bond-cleaving attack of HF, accompanied by H$_3$PO$_4$, on the Si–N bond of the Si3N4 cluster model Si(NH$_2$)$_3$-NHSiH$_3$ in water, 3 extra explicit H2O, [preassociated etchant] = 1 M, associative mechanism by PBE0-D3(BJ)/SMD//B3LYP-D4 (remark: this method missed its lab check; the change with temperature is unreliable; probably overstates the barrier, as another protonated group would leave first; a deeper minimum may come first, from which it would be higher; ωB97M-V's Si-N barriers are far below those from measured etch rates) => log10 of the pseudo-first-order Eyring rate constant per bond in s⁻¹ at 80 °C and 1 mol/L preassociated etchant 6.0, log10 of the pseudo-first-order Eyring rate constant per bond in s⁻¹ at 160 °C and 1 mol/L preassociated etchant 7.3
H$_2$O$_2$/F⁻-mediated oxidation of the Ge-Ge bond of Ge(OH)$_3$-GeH$_3$ (cluster model for Ge) in water, 3 extra waters included explicitly, relative to the preassociated etchant at 1 M, multistep oxidation path by ωB97M-V/C-PCM//B3LYP-D4 (remark: this method missed its lab check; the change with temperature is unreliable; probably too high, as this functional overestimates saddles with a long O-O bond; ωB97M-V's barriers for Ge and SiGe are far above those from measured etch rates) => log10 of the pseudo-first-order Eyring rate constant per bond in s⁻¹ at 80 °C and 1 mol/L preassociated etchant -4.3
the aqueous cleavage of the V-O bond of VO(OH)2-OVO(OH)2 (a cluster model of V2O5) by acid hydrolysis with H3O⁺, 3 further explicit waters, etchant at 1 mol/L, hydrolysis by ωB97M-V/C-PCM//B3LYP-D4 (remark: this method missed its lab check; the change with temperature is unreliable; the metal has fewer neighbors than in many solids, so may react far more easily than its film; the metal may hold too few waters; ωB97M-V's barriers on metals are below measured ones; forms with a further bridge, which can be much lower, were left out) => common logarithm of the transition-state theory (TST) rate per bond per second in 1 molar etchant at 80 °C -0.6, common logarithm of the transition-state theory (TST) rate per bond per second in 1 molar etchant at 160 °C -0.2
aqueous cleavage of the Ga-O bond of Ga(OH)2(H2O)-OIn(OH)2(H2O) (a cluster model of an oxide of In, Ga, Zn or Sn, such as IGZO or ITO) by HF2⁻, pathway with the entering group first bound to the metal, at 1 M etchant with 3 more explicit waters by PBE0-D3(BJ)/SMD//B3LYP-D4 (remark: this method missed its lab check; the change with temperature is unreliable; rough, as its top isn't a saddle; the metal has fewer neighbors than in many solids, so may react far more easily than its film; the metal may hold too few waters; ωB97M-V's barriers on metals are below measured ones; forms with a further bridge, which can be much lower, were left out) => common logarithm of the transition-state theory (TST) rate per bond per second in 1 molar etchant at 80 °C 9.4
the aqueous cleavage of the Si-N bond of SiCl(OH)2-NHSiH3 (a cluster model of nitride with leftover Cl) by F⁻, 3 further explicit waters, etchant at 1 mol/L, associative path by ωB97M-V/C-PCM//B3LYP-D4 (remark: this method missed its lab check; the change with temperature is unreliable; ωB97M-V's Si-N barriers are far below those from measured etch rates) => common logarithm of the transition-state theory (TST) rate per bond per second in 1 molar etchant at 80 °C 0.8
edge Si-H bond cleavage of Si(OH)-H by NH$_2$O⁻ in water, on a ten-atom Si cage terminated with H like a (100) face (silicon cluster model), 3 additional explicit water molecules, 1 M etchant, associative mechanism by ωB97M-V/C-PCM//B3LYP-D4 (remark: this method missed its lab check; the change with temperature is unreliable) => common logarithm of the transition-state theory (TST) rate per bond per second in 1 molar etchant at 80 °C 4.8
Si–Ge bond oxidation by aqueous H$_2$O$_2$/HF in the Si(OH)$_3$-GeH$_3$ cluster model of SiGe, 3 extra waters included explicitly, relative to the preassociated etchant at 1 M, multistep oxidation path by PBE0-D3(BJ)/SMD//B3LYP-D4 (remark: this method missed its lab check; the change with temperature is unreliable; ωB97M-V's barriers for Ge and SiGe are far above those from measured etch rates) => log10 of the pseudo-first-order Eyring rate constant per bond in s⁻¹ at 80 °C and 1 mol/L preassociated etchant -0.7
NH$_3$-assisted hydrolysis of the Ta–O bond in the Ta$_2$O$_5$ cluster model TaO(OH)$_2$-OTaO(OH)$_2$ in aqueous solution, with 3 extra water molecules treated explicitly, 1 mol L⁻¹ etchant, via hydrolysis by ωB97M-V/C-PCM//B3LYP-D4 (remark: this method missed its lab check; the change with temperature is unreliable; rough, as its top isn't a saddle; the metal has fewer neighbors than in many solids, so may react far more easily than its film; the metal may hold too few waters; ωB97M-V's barriers on metals are below measured ones; forms with a further bridge, which can be much lower, were left out) => common logarithm of the transition-state theory (TST) rate per bond per second in 1 molar etchant at 80 °C 0.2
the aqueous cleavage of the Si-N bond of Si(NH2)2(OH)-NH2 (a cluster model of silicon nitride) by HF with H3PO4, 3 further explicit waters, etchant at 1 mol/L, its parts already together, associative path by r²SCAN-D4/SMD//B3LYP-D4 (remark: this method missed its lab check; the change with temperature is unreliable; ωB97M-V's Si-N barriers are far below those from measured etch rates) => log10 of the pseudo-first-order Eyring rate constant per bond in s⁻¹ at 80 °C and 1 mol/L preassociated etchant 6.7, log10 of the pseudo-first-order Eyring rate constant per bond in s⁻¹ at 160 °C and 1 mol/L preassociated etchant 8.0
Ti–N bond scission by H$_3$PO$_4$(aq) in the TiF$_3$-NHTi(OH)$_3$ cluster model of an oxidized Ti nitride surface, pathway with the entering group first bound to the metal, at 1 M etchant with 3 more explicit waters by LC-ωPBE-D3(BJ)/SMD//B3LYP-D4 (remark: this method missed its lab check; the change with temperature is unreliable; rough, as its top isn't a saddle; the metal has fewer neighbors than in many solids, so may react far more easily than its film; the metal may hold too few waters; ωB97M-V's barriers on metals are below measured ones; forms with a further bridge, which can be much lower, were left out) => common logarithm of the transition-state theory (TST) rate per bond per second in 1 molar etchant at 80 °C 6.4, common logarithm of the transition-state theory (TST) rate per bond per second in 1 molar etchant at 160 °C 7.9
aqueous cleavage of the Sn-O bond of Sn(CH3)(OH)2-OSn(OH)2CH3 (a cluster model of a tin-oxo resist) by H2O2 (keeping its O-O bond), pathway with the entering group first bound to the metal, at 1 M etchant with 3 more explicit waters by PBE0-D3(BJ)/SMD//B3LYP-D4 (remark: this method missed its lab check; the change with temperature is unreliable; the metal has fewer neighbors than in many solids, so may react far more easily than its film; the metal may hold too few waters; ωB97M-V's barriers on metals are below measured ones; forms with a further bridge, which can be much lower, were left out) => common logarithm of the transition-state theory (TST) rate per bond per second in 1 molar etchant at 80 °C 9.7
Si–O bond cleavage in SiF$_3$-OSi(OH)$_3$ (a cluster model of SiO$_2$) by H$_3$PO$_4$ in aqueous solution, etchant at 1 mol/L, no additional explicit waters, associative path by r²SCAN-D4/SMD//B3LYP-D4 (remark: this method missed its lab check; the change with temperature is unreliable) => common logarithm of the transition-state theory (TST) rate per bond per second in 1 molar etchant at 80 °C 3.2, common logarithm of the transition-state theory (TST) rate per bond per second in 1 molar etchant at 160 °C 3.2
Si(OH)F$_2$-NHSiH$_3$ + NH$_4$⁺/HF$_2$⁻ reaction in water (Si–N cleavage, silicon nitride cluster model), 3 extra explicit H2O, [preassociated etchant] = 1 M, associative mechanism by r²SCAN-D4/SMD//B3LYP-D4 (remark: this method missed its lab check; the change with temperature is unreliable; ωB97M-V's Si-N barriers are far below those from measured etch rates) => log10 of the pseudo-first-order Eyring rate constant per bond in s⁻¹ at 80 °C and 1 mol/L preassociated etchant 7.4
aqueous cleavage of the Ge-Si bond of Ge(OH)2-Si on an edge of a ten-atom cage cut from silicon and capped with H, as on a (100) face, with Si elsewhere (a cluster model of SiGe) by F⁻, 3 additional explicit water molecules, 1 M etchant, associative mechanism by PBE0-D3(BJ)/SMD//B3LYP-D4 (remark: this method missed its lab check; the change with temperature is unreliable; ωB97M-V's barriers for Ge and SiGe are far above those from measured etch rates) => common logarithm of the transition-state theory (TST) rate per bond per second in 1 molar etchant at 80 °C -6.1
aqueous Si-N scission of Si(NH$_2$)(OH)$_2$-N(SiH$_3$)$_2$ (SiN cluster model) by 2 HF, 3 extra explicit H2O, [preassociated etchant] = 1 M, associative mechanism by PBE0-D3(BJ)/SMD//B3LYP-D4 (remark: this method missed its lab check; the change with temperature is unreliable; probably overstates the barrier, as another protonated group would leave first; ωB97M-V's Si-N barriers are far below those from measured etch rates) => log10 of the pseudo-first-order Eyring rate constant per bond in s⁻¹ at 80 °C and 1 mol/L preassociated etchant 7.4
Ge-Ge bond cleavage by F⁻ in the germanium cluster model Ge(GeH$_3$)(OH)$_2$-GeH$_3$ in water, +1 explicit H2O, [etchant] = 1 M, associative route by LC-ωPBE-D3(BJ)/SMD//B3LYP-D4 (remark: this method missed its lab check; the change with temperature is unreliable; with so few waters the barrier may be far off; ωB97M-V's barriers for Ge and SiGe are far above those from measured etch rates) => common logarithm of the transition-state theory (TST) rate per bond per second in 1 molar etchant at 80 °C -1.9